r2SCAN molecular dynamics predicts that a recoil event initiated on the molybdenum sublattice of molybdenum disulphide (2H polytype, bonded to 6 S, 150-atom supercell at 0 K, r2SCAN+rVV10 lattice, recoil along [-1 0.52 0.48 0.11], 36° off a bond direction, passing 0.9 Å from the Mo atom 3.0 Å ahead) (remark: not checked against measurements; from the kinematics of one head-on collision with a free atom) has a minimum incident Xe ion energy to transfer the threshold displacement energy (any surviving defect) of 31.9 eV and an electron beam energy threshold for any lasting displacement damage of 774 keV.
HSE06 on r2SCAN geometries gives a Zn atom (bonded to 5 O; 2.75 Å from the defect) at interstitial H (charge -1; as H on metal; nearest metals In at 1.8 Å, Ga at 2.5 Å, Zn at 2.7 Å, In at 3.0 Å and Ga at 3.1 Å) in In-Ga-Zn oxide (amorphous, 3:2:1 metal atomic ratio) (remark: such values missed their lab check; a learned potential made the glass; usually not the lowest form at this charge) a ⁶⁷Zn quadrupole coupling C_Q (eQV_zz/h) of -23.7 MHz.
optB88-vdW//rev-vdW-DF2 predicts that SiH2I2* → SiHI2* + H* on NbSi2(10-12), Si-terminated, 7.8 CH3 nm⁻² precoverage (1.53 nm² surface supercell) (remark: the same calculation in rev-vdW-DF2 missed its lab check on clean surfaces' barriers; the surface itself rearranges; an adsorbed state may be short-lived; it may split as it lands; the layer rearranges into a higher form than its reference, and a lower one may exist; may include a further rebuilding of the surface) has a forward activation barrier from the adsorbed reactant of 1.32 eV.
HSE06 on r2SCAN geometries gives an O atom (bonded to 2 In and 2 Zn; 3.15 Å from the defect) at an O vacancy (charge 0; the missing O was bonded to 3 In and 1 Zn; nearest metals In at 1.8 Å, In at 2.0 Å, Zn at 2.5 Å, In at 2.7 Å and In at 3.5 Å) in amorphous In-Zn oxide (In:Zn = 1:3) (remark: such values missed their lab check; a learned potential made the glass; it may ionize in a larger cell) a ¹⁷O quadrupole coupling C_Q (eQV_zz/h) of 2.68 MHz.
r2SCAN with half a core hole predicts that an O atom (neighbours Ga at 1.82 Å (which has 4 O), Zn at 1.92 Å (4 O), Zn at 1.93 Å (4 O); 2.99 Å from the defect) at an O vacancy (charge 0; the missing O was bonded to 4 Zn; nearest metals Zn at 1.5 Å, Zn at 1.5 Å, Zn at 1.8 Å, Ga at 2.9 Å and Zn at 3.0 Å) in amorphous gallium zinc oxide with an atomic Ga:Zn ratio of 1:2 (1 eV smearing, energy calibration from the experimental ZnO peak position) (remark: not checked against measurements; a learned potential made the glass) has an O K-edge XANES peak height (absolute cross section, peak 1 of 2) of 1.30 Mb and an absolute height of the 2nd of 2 peaks in the oxygen K-edge absorption spectrum of 1.29 Mb.
LAK on r2SCAN geometries predicts that an In atom (neighbours O at 2.05, 2.08, 2.09 and 2.09 Å; nearest metal Zn at 3.15 Å; 4.49 Å from the defect) at an O vacancy with one H 3.6 Å away (charge 0; as H on metal; the missing O was bonded to 1 In, 1 Ga and 1 Zn; the metals nearest to the vacant site are In at 1.9 Å, In at 2.0 Å, In at 2.1 Å, In at 3.3 Å and In at 3.8 Å) in In-Ga-Zn oxide (amorphous, 2:1:2 metal atomic ratio) (remark: a learned potential made the glass; this form is never the stable one in HSE06) has a s-orbital spin population in the atom's PAW sphere of 0.003 electrons, a p spin population ρp inside the atom's PAW sphere of 0.002 electrons and a d-orbital spin population in the atom's PAW sphere of 0.001 electrons.
GGA-PBEsol gives the band of the bend of OH bonded to Ga (one mode per cell) at the reacting site before the step O-SnMe3* + H2O → O-SnMe2(OH)* + CH4 (earlier: SnMe4 binds at O-H and loses Me as CH4) on a-InGaZnO4 terminated by OH at an areal density of 6.9 nm⁻² (1.2 nm² supercell) (remark: not checked against measurements; one small patch, and a learned potential made the glass; rough, from few k-points) an in-plane IR intensity per cell (x + y) of 90 km/mol.
HSE06//r2SCAN+rVV10 gives the removal of one surface atom as AlF3(g) on 3/4-ML F-covered AlN(0001) (ML = one F per top Al) after uptake of 6.0 HF per nm² (surface unit cell of 1.00 nm²) (remark: not checked against measurements; a rebuilt layer, which a real surface needn't reach; an upper bound; the polar slab has an unscreened field) an energy cost of removal at the easiest site found, with any ligands abstracted from the surface of 2.40 eV.
r2SCAN on r2SCAN+rVV10 geometries gives reacted InMe3 (split into C2H7InO (with OH from the slab, with no bond to the surface) and CH3 (on Si)) on Si(111) with a full monolayer of OH in on-top sites (adsorbate coverage of 0.87 per nm²) (remark: an idealized termination; other products may be lower) an adsorption-induced vacuum level shift ΔE_vac (relative to the surface without adsorbate) of -0.46 eV.
LAK on r2SCAN geometries predicts that an O atom (bonded to 2 In and 1 Ga; 2.74 Å from the defect) at an O vacancy holding one H (charge +1; as H on metal; the missing O was bonded to 2 In and 1 Ga; nearest metals In at 1.9 Å, In at 2.1 Å, Ga at 2.8 Å, Zn at 3.3 Å and Ga at 3.4 Å) in amorphous In-Ga-Zn oxide (In:Ga:Zn = 1:3:2) (remark: such values missed their lab check; a learned potential made the glass) has a ¹⁷O quadrupole coupling C_Q (eQV_zz/h) of 2.75 MHz.
r²SCAN gives the (100) facet of carbon (Fd-3m, #227) (19.6 Å thick slab, cleaved between atomic planes separated by 0.89 Å, reconstructed in a 2.52 Å × 5.03 Å surface cell, topmost C atom) a q_Bader of -0.05 e.
GGA-PBEsol predicts that a supported Re_5 cluster on bare RuAl(110) (not reacted with the substrate) (remark: the same calculation in r2SCAN+rVV10 missed its lab check) has an energy difference between heaped or upright and flat-lying structures (former minus latter) of 0.16 eV.
r²SCAN predicts that the (N_O–V_Sc) defect complex in C-type scandia (charge -3, C1 symmetry, atom: the defect's N, with 3 Sc as neighbours) (remark: the defect has a further local mode, which wasn't calculated) has an Einstein wavenumber ν̃_E in the stiffest direction with the remaining atoms held fixed of 630 cm⁻¹, a single-atom vibrational frequency along the axis of intermediate stiffness with all other atoms frozen of 454 cm⁻¹ and a single-atom vibrational frequency in the softest direction with all other atoms frozen of 293 cm⁻¹.
HSE gives an Y_C center in silicon carbodiimide nitride (Aea2, #41) (remark: a further charge may be stable; not checked against measurements) a most positive stable charge state of 3 e and a lower limit of the stable charge states of -1 e.
r2SCAN ΔSCF on r2SCAN+rVV10 geometries predicts that a surface Ti atom (bonded to 5 O, and to O of the adsorbate; 1.6 Å below the adsorbate-free surface's top heavy atom) beside intact adsorbed H2O2 on hydroxylated anatase TiO2(001) surface (4.7 terminal OH/nm²) (adsorbate coverage of 0.78 per nm²) (remark: the real surface's full reconstruction is left out; less sure for a transition metal in a compound) has a ΔBE(Ti 2p3/2) vs. the substrate peak of -0.02 eV, an initial-state component of the Ti 2p3/2 binding energy shift with respect to the substrate line of -0.21 eV and a screening component of the substrate-referenced titanium 2p3/2 binding-energy shift of 0.19 eV.
binary-encounter-Bethe (BEB) theory on G0W0 levels//ωB97X-D3(BJ) gives gaseous SnCl3(hfac) (name: trichloro(hexafluoroacetylacetonato)tin) (remark: not checked against measurements) a total electron-impact ionization cross section Q_ion(100 eV) of 29.7 Å², a total electron-impact ionization cross section Q_ion(200 eV) of 25.2 Å², a total electron-impact ionization cross section Q_ion(500 eV) of 15.7 Å² and a total electron-impact ionization cross section Q_ion(1000 eV) of 9.74 Å².
PBEsol (partly with r2SCAN force constants) + T-matrix and Boltzmann transport predicts that W on C's site in 4H-SiC (P63mc) (4H polytype, hexagonal (h) C site, charge +3, 1 unpaired electron, W relaxed off the site, like an interstitial beside a vacancy, no free-carrier scattering, averaged over directions) (remark: the same calculation in r2SCAN missed its lab check on dopants that give free carriers; the defect's scattering is probably a little low; leaves out scattering by the defect's spin or reorientation; from a small supercell, whose images affect the defect strongly) has a lattice thermal conductivity κL (300 K, 1e17 defects/cm³) of 417 W m⁻¹ K⁻¹, a κph (T = 300 K, n_def = 1 × 10¹⁸ cm⁻³) of 363 W m⁻¹ K⁻¹, a lattice thermal conductivity at 300 K for a defect concentration of 1 × 10¹⁹ cm⁻³ of 218 W m⁻¹ K⁻¹ and a phononic thermal conductivity at 300 K with 1 × 10²⁰ defects per cubic centimeter of 79.8 W m⁻¹ K⁻¹.
transition-state theory on r2SCAN+rVV10 gives one Kr atom in non-crystalline SnO2 (at one cell's bottleneck, in a ring of 5 Sn and 5 O atoms, centred 1.62 Å from the nearest atom of the undisturbed glass, closest contact Kr to O 2.47 Å) (remark: not checked against measurements; a learned potential made the glass; bonds of the glass change; uncertain by an order of magnitude or more; a real film may be far more permeable) a cell-specific log10 permeability (mol/(m s Pa), dilute gas, T = 25 °C) of -99.2, a cell-specific log10 permeability (mol/(m s Pa), dilute gas, T = 200 °C) of -67.9 and a cell-specific log10 permeability (mol/(m s Pa), dilute gas, T = 400 °C) of -52.0.
r2SCAN+rVV10 predicts that an O vacancy with 2 La in place of 2 Hf beside it near the interface of amorphous HfO2 on monolayer WS2 (1.1 Å into the amorphous HfO2 from interface 1) (remark: one site in one model; the defect moves or rebonds away from this site; a lower structure may be missing; a nearby site is lower; a lower state of another sort isn't counted; not checked against measurements) has a passivation reaction energy (negative if exothermic) exchanging atoms with double hcp La and hcp Hf (Fermi level at mid-gap of monolayer WS2) of 1.50 eV.
B3LYP-D4/C-PCM predicts that the aqueous cleavage of the Al-P bond of AlCl2(H2O)-PH2 (a cluster model of AlP) by acid hydrolysis with H3O⁺ (3 further explicit waters, etchant at 1 mol/L, hydrolysis) (remark: this method missed its lab check; the metal has fewer neighbors than in many solids, so may react far more easily than its film; the metal may hold too few waters; ωB97M-V's barriers on metals are below measured ones) has a Gibbs free energy increase at 25 °C between the two points that define the ωB97M-V barrier of 25.3 kJ/mol.
PBE0-D3(BJ)/SMD//B3LYP-D4 with no outer waters gives the aqueous conversion of [Hg(C2H4NO2)2(H2O)2] (distorted octahedral, singlet, ligand bound by 2 amine N and 2 carboxyl O) to [Hg(C2H4NO2)2(H2O)] (seesaw, singlet, ligand bound by 2 amine N and 1 carboxyl O) (balanced by liquid water; ligand, in any protonation state: glycinate) (remark: not checked against measurements) a ΔG°(25 °C) of -5.2 kJ/mol.
B3LYP-D4/C-PCM gives the intermediate in the aqueous cleavage of the Si-N bond of Si(OSiH3)3-NHSiH3 (a cluster model of silicon oxynitride) by HF with H3PO4 (3 further explicit waters, etchant at 1 mol/L, its parts already together, associative path; at this point: adduct) an interatomic distance r(Si-N) for the bond to the departing group of 1.962 Å, a length of the new Si-F bond of 1.738 Å and an angle θ between the newly formed bond and the bond to the leaving group (LG) of 178 °.
r²SCAN gives cubic SiC (3C, F-43m) doped with 7.6×10²⁰ cm⁻³ S (1.56% of the Si sites) (periodic impurity array (q = 0), undoped r2SCAN latt. params., site sym. -43m, w/o SOC) (remark: the same calculation in HSE06 missed its lab check; another form is close in energy, and other methods may prefer it) an εF − εv of 2.227 eV, an electron Drude effective mass of 0.396 m0 and an unscreened Drude plasma energy of 2.30 eV.
rev-vdW-DF2 predicts that a single silver adatom on a bare InAs(110) surface (remark: the same calculation in r2SCAN+rVV10 missed its lab check on metal adatoms) has an E_ads (vs. isolated atom, negative = bound) of -1.661 eV.